Calculated properties

CHGNet 0.3.0 (machine-learned potential) gives ZnTiO3 (Pm-3m) (at 8 GPa) a V/N of 11.0 Å3/atom.
PET-OMAD-S (machine-learned potential) predicts that Na2LiAlH6 (Fm-3m) (-1% uniaxial strain along [110]) has a strain energy of 0.217 meV per atom and a uniaxial stress (tension positive) of -0.726 GPa.
DFT-PBE gives Co2Al9 (P21/c) (on the lattice of Ir2Al9) a mean nearest-neighbour distance of 2.498 Å and a mean bond length between the Co site and its 9 nearest neighbours of 2.528 Å.
DFT-PBEsol predicts that Pr2SnGe2 (P4/mbm) has a DOS within ~0.2 eV of E_F of 3.119 states/eV per atom, a spin polarization ratio near the Fermi energy of 83.84 % and a maximum local spin moment of 1.998 μB.
DFT-PBE predicts that eitelite Na2MgC2O6 (remark: without LO-TO splitting) has a highest Γ-point phonon frequency of 1405 cm⁻¹.
optB88-vdW gives 1T-NbSe2 (P-3m1) (-1.5% biaxial strain in the (0001) plane) (remark: without LO-TO splitting) a highest Γ-point phonon frequency of 301 cm⁻¹.
DFT (r2SCAN) predicts that YNbO4 (Cmmm) (at 6 GPa) has a m_e* of 0.86 m₀.
DFT-PBE predicts that Ba3HfSn2O9 (P4/mmm) has a computed VBM–CBM gap of 1.23 eV.